We ran rigid-ion Morse (force field) on MgZnO2 (P-4m2) (-2% equibiaxial strain in (001)) and found that its energy relative to the unstrained structure is 2.326 meV per atom and its mean in-plane normal stress in the tension-positive convention is -1.652 GPa.
We ran PET-OMat-S (machine-learned potential) on HfZr2N3 (P-3m1) (uniaxial [11-20] strain of -0.5%) and found that its energy relative to the unstrained structure is 0.364 meV per atom and its uniaxial stress (+ tensile, − compressive) is -1.989 GPa.
When K2Li3GaO4 (P2_1/c) (+1.6% (001) biaxial strain, out-of-plane dimension fixed) is calculated with PET-OMat-S+D3(BJ) (machine-learned potential), the energy relative to the unstrained structure is 2.730 meV per atom and the mean in-plane normal stress in the tension-positive convention is 2.140 GPa.
When Fe3Co4 (R-3m) (+0.8% uniaxial strain along [11-20]) is calculated with MEAM (force field), the energy relative to the unstrained structure is 0.533 meV per atom and the uniaxial stress (+ tensile, − compressive) is 1.835 GPa.
We ran CHGNet 0.3.0 (machine-learned potential) on cerium monotelluride (Fm-3m) (-1.5% equibiaxial strain in (001)) and found that its energy relative to the unstrained structure is 6.243 meV per atom and its mean in-plane normal stress in the tension-positive convention is -2.336 GPa.
When WMo3S4Se4 (P3m1) (-3% uniaxial strain along [11-20]) is calculated with GFN1-xTB (tight binding) (remark: doubtful: it relaxed to a cell whose proportions differ from the given one's by over 8%), the energy relative to the unstrained structure is 8.176 meV per atom and the uniaxial stress (+ tensile, − compressive) is -4.885 GPa.
We ran PET-MAD-S 1.6 (machine-learned potential) on Sn3Si4Ge7 (R3m) (-0.8% biaxial strain in the (0001) plane) and found that its energy relative to the unstrained structure is 1.407 meV per atom and its mean in-plane normal stress in the tension-positive convention is -1.146 GPa.
We ran MACE-MPA-0 (machine-learned potential) on MgPbS2 (Pmmn) (under uniaxial strain of +2% in the [100] direction, other dimensions fixed) and found that its energy relative to the unstrained structure is 2.843 meV per atom and its uniaxial stress (+ tensile, − compressive) is 1.972 GPa.
When Cd3SeTe2 (Imm2) (+0.75% equibiaxial strain in (001)) is calculated with bond-order (force field), the energy relative to the unstrained structure is 0.625 meV per atom and the mean in-plane normal stress in the tension-positive convention is 0.382 GPa.
When MgSnO2 (Imma) (-3.6% uniaxial strain along [010]) is calculated with PBE+D3(BJ), the energy relative to the unstrained structure is 14.69 meV per atom and the uniaxial stress (+ tensile, − compressive) is -7.893 GPa.
When high quartz (silicon(IV) oxide) (-1.6% equibiaxial strain in (0001)) is calculated with PET-MAD-S 1.6 (machine-learned potential), the energy relative to the unstrained structure is 3.109 meV per atom and the mean in-plane normal stress in the tension-positive convention is -2.271 GPa.
We ran MACE-MPA-0 (machine-learned potential) on c-boron monophosphide (+2.4% equibiaxial strain in (110)) and found that its energy relative to the unstrained structure is 14.07 meV per atom and its mean in-plane normal stress in the tension-positive convention is 7.822 GPa.
We ran PBE+D3(BJ) on TaMo3S6Se2 (Pm) (+2% biaxial strain in the (001) plane) and found that its energy relative to the unstrained structure is 11.18 meV per atom and its mean in-plane normal stress in the tension-positive convention is 4.723 GPa.
We ran SevenNet-l3i5 (machine-learned potential) on CdZn2In2O6 (R3m) (+0.8% biaxial strain in the (11-20) plane) and found that its energy relative to the unstrained structure is 0.887 meV per atom and its mean in-plane normal stress in the tension-positive convention is 1.271 GPa.
When SrGa2As2 (P21/c) (-2% biaxial strain in the (001) plane) is calculated with PBEsol, the energy relative to the unstrained structure is 3.494 meV per atom and the mean in-plane normal stress in the tension-positive convention is -1.116 GPa.
When PbHf3Se8 (Cmmm) (uniaxial [010] strain of +1.5%) is calculated with SevenNet-l3i5 (machine-learned potential), the energy relative to the unstrained structure is 1.499 meV per atom and the uniaxial stress (+ tensile, − compressive) is 1.125 GPa.
We ran PBE on Ni6InAs (P4/mmm) (+2.4% (100) biaxial strain, out-of-plane dimension fixed) and found that its energy relative to the unstrained structure is 14.30 meV per atom and its mean in-plane normal stress in the tension-positive convention is 7.569 GPa.
We ran PET-OMat-S (machine-learned potential) on FeCoNi2 (Pmm2) (+1.6% equibiaxial strain in (010)) and found that its energy relative to the unstrained structure is 3.966 meV per atom and its mean in-plane normal stress in the tension-positive convention is 3.430 GPa.
We ran MACE-MPA-0 (machine-learned potential) on BaMnSb2 (I4/mmm) (+2% equibiaxial strain in (001)) and found that its energy relative to the unstrained structure is 4.470 meV per atom and its mean in-plane normal stress in the tension-positive convention is 1.126 GPa.
We ran PET-OMAD-S (machine-learned potential) on In2PAs (Pmn21) (+2.25% shear strain between [010] and [001]) and found that its energy relative to the unstrained structure is 1.036 meV per atom and its τ is 0.537 GPa.
We ran LDA on BaPbZr2O6 (P4/mmm) (uniaxial [110] strain of -1.5%) and found that its energy relative to the unstrained structure is 2.369 meV per atom and its uniaxial stress (+ tensile, − compressive) is -3.399 GPa.
When InGa2AlSe6 (R3) (+2.4% (0001) biaxial strain, out-of-plane dimension fixed) is calculated with PET-MAD-S 1.6 (machine-learned potential), the energy relative to the unstrained structure is 13.54 meV per atom and the mean in-plane normal stress in the tension-positive convention is 3.835 GPa.
We ran CHGNet 0.3.0 (machine-learned potential) on Fe7Pd (Cmmm) (uniaxial [100] strain of +2%) and found that its energy relative to the unstrained structure is 0.477 meV per atom and its uniaxial stress (+ tensile, − compressive) is 0.617 GPa.
We ran CHGNet 0.3.0 (machine-learned potential) on PdAu2Ag2Sb (P-4m2) (+3% [110]/[001] shear strain) and found that its energy relative to the unstrained structure is 0.636 meV per atom and its τ is 0.302 GPa.
We ran PW91 on InGaP2 (P3m1) (-0.8% equibiaxial strain in (0001)) and found that its energy relative to the unstrained structure is 1.368 meV per atom and its mean in-plane normal stress in the tension-positive convention is -1.149 GPa.
We ran rigid-ion Morse (force field) on monoclinic gadolinium sesquioxide (-3.6% (001) biaxial strain, out-of-plane dimension fixed) and found that its energy relative to the unstrained structure is 31.40 meV per atom and its mean in-plane normal stress in the tension-positive convention is -10.46 GPa.
We ran MACE-MPA-0 (machine-learned potential) on Fe3NiN (Pm-3m) (uniaxial [110] strain of -0.75%) and found that its energy relative to the unstrained structure is 0.461 meV per atom and its uniaxial stress (+ tensile, − compressive) is -1.839 GPa.
When SnGeO4 (P-42_1m) (+2.25% [100]/[001] shear strain) is calculated with PET-OMat-S (machine-learned potential), the energy relative to the unstrained structure is 1.733 meV per atom and the τ is 2.205 GPa.
When Hg5S3SeTe (R3m) (-1.5% equibiaxial strain in (0001)) is calculated with PBE+D3, the energy relative to the unstrained structure is 3.003 meV per atom and the mean in-plane normal stress in the tension-positive convention is -1.115 GPa.
When CaB2PtO6 (R-3) (+1% equibiaxial strain in (10-10)) is calculated with SevenNet-l3i5 (machine-learned potential), the energy relative to the unstrained structure is 1.270 meV per atom and the mean in-plane normal stress in the tension-positive convention is 1.834 GPa.
When anatase TiO2 (I41/amd) (-1.5% biaxial strain in the (001) plane) is calculated with GFN1-xTB (tight binding), the energy relative to the unstrained structure is 3.123 meV per atom and the mean in-plane normal stress in the tension-positive convention is -3.266 GPa.
We ran MACE-MPA-0 (machine-learned potential) on ZnCdGaAl3O8 (R3m) (+1.5% (0001) biaxial strain, out-of-plane dimension fixed) and found that its energy relative to the unstrained structure is 5.789 meV per atom and its mean in-plane normal stress in the tension-positive convention is 5.639 GPa.